Simulation summary

MgV2O6 (P-1) was studied in r2SCAN+U, where its computed band gap equals 2.69 eV.